Computed values

hydrogen interstitial (H_i) in a-In-Ga-Mg-O with In:Ga:Mg = 1:1:1 (site-averaged) was studied in HSE06 + transition-state theory with r2SCAN prefactors (remark: a learned potential made the glass; not checked against measurements; only 9 of 18 sites gave a value; a larger cell would probably lower r2SCAN's barrier at some sites), where its log10(k/s⁻¹) for the lowest-barrier M–H → hydroxyl conversion at 100 °C, q = -1 equals -1.3, its log10(k/s⁻¹) for the lowest-barrier M–H → hydroxyl conversion at 250 °C, q = -1 equals 2.8 and its log10(k/s⁻¹) for the lowest-barrier M–H → hydroxyl conversion at 400 °C, q = -1 equals 5.1.

Within DFT (r2SCAN), an O atom (bonded to 4 Zn; 2.28 Å from the defect) at an O vacancy (charge 0; the missing O was bonded to 1 Ga and 3 Zn; nearest metals Ga at 1.4 Å, Zn at 1.7 Å, Zn at 2.0 Å, Zn at 2.3 Å and Zn at 3.4 Å) in a-Ga-Zn-O (cation ratio Ga:Zn = 1:5) (remark: such values missed their lab check; a learned potential made the glass) is found to have an oxygen-17 quadrupolar coupling C_Q of 2.88 MHz and a quadrupolar asymmetry of 0.58.

interstitial-type H defect near the boundary of non-crystalline La2O3 on non-crystalline HfO2 (3.8 Å deep in the amorphous HfO2 measured from interface #1, number of bonds: 1 to O for charge +1 e, 2 to Hf and 2 to La for charge -1 e) was studied in hybrid DFT (HSE06) (remark: one site in one model; a metastable level; its depth differs with its charge; this method missed its lab check; includes rebonding), where its vertical CTL (0 → -1) referenced to the VBM of a-La2O3 equals 3.98 eV, its relaxation energy after the vertical transition from charge 0 to -1 equals 2.92 eV, its vertical CTL (-1 → 0) referenced to the VBM of a-La2O3 equals -0.07 eV, its relaxation energy after the vertical transition from charge -1 to 0 equals 1.13 eV and its offset ΔQ of the potential energy minima in the configuration coordinate diagram, 0/-1 equals 20.8 amu^½ Å.

The recoil ejection of SiBr from the surface of Si(100)(2×1) with H–Si–Si–H dimers after replacement of H by Br to a coverage of 1.7 × 10¹⁴ atoms/cm² (kick along the outward normal to the group SiBr as a whole, which has 3 Si-Si bonds to the surface and whose Si lies 2.08 Å below the highest atom, 1.18 nm² cell at 0 K, one trajectory after a recoil of 19.06 eV, the departing fragment being the kicked atoms with any ligands that hung on them, less any that have broken away) was studied in r2SCAN molecular dynamics, where its drag-back force on the escaping fragment at 72.09 fs equals 1.66 eV/Å, its drag-back force on the escaping fragment at 85.89 fs equals 1.34 eV/Å and its drag-back force on the escaping fragment at 98.18 fs equals 1.10 eV/Å.

Within r2SCAN with half a core hole, an O atom (neighbours Ga at 1.94 Å (which has 4 O), Zn at 2.00 Å (4 O), Zn at 2.02 Å (3 O), Zn at 2.04 Å (4 O); 2.5 Å from the defect) at an O vacancy (charge 0; the missing O was bonded to 2 In and 2 Zn; nearest metals Zn at 1.6 Å, In at 1.9 Å, In at 2.4 Å, Zn at 2.6 Å and Ga at 3.3 Å) in amorphous In-Ga-Zn oxide (In:Ga:Zn = 1:1:2) (remark: such values missed their lab check; a learned potential made the glass) is found to have an O K-edge onset energy relative to that of the same atom in the defect-free cell of -0.32 eV and an O K-edge absorption centroid shift relative to the same atom without the defect of -0.26 eV.

Within r2SCAN+rVV10, a single Au adatom on Ir(111) with both in-plane lattice constants reduced by 3% is found to have a minimum adatom–Ir distance in the ground-state adsorption geometry of 2.68 angstrom, a vertical distance above the outermost atom of the clean surface, at the minimum-energy site of 2.20 angstrom, a net atomic charge from Bader analysis at the most stable site of -0.05 e, an absolute Hirshfeld spin moment of the adatom at its most stable site of 0.00 μB and a hcp-hollow energy minus fcc-hollow energy of 0.068 eV.

a perfect crystal of C11b MoSi2 (minimal cell that admits no slip, under tension along the (103) plane normal at 0 K, no transverse strain or shear, positive stress means tension) was studied in DFT (r2SCAN), where its tensile stress at 18% strain equals 40.5 GPa, its tensile stress at 18.75% strain equals 40.3 GPa, its tensile stress at 19.5% strain equals 39.9 GPa, its tensile stress at 21% strain equals 38.9 GPa, its tensile stress at 24% strain equals 36.3 GPa and its tensile stress at 27% strain equals 33.4 GPa.

Within RPBE//rev-vdW-DF2, RhCl(PF3)2 adsorbed on Rh(211) with an B precoverage of 11.2 nm⁻² (1.78 nm² surface supercell) (remark: the same calculation in rev-vdW-DF2 missed its lab check on clean surfaces; the surface itself rearranges; a bond is so stretched that an adsorbate may be little more than its pieces; it may split as it lands; an adsorbed state may be short-lived; the clean surface was searched harder than the layer) is found to have an adsorption energy relative to that on the clean surface (positive = destabilized) of 0.03 eV.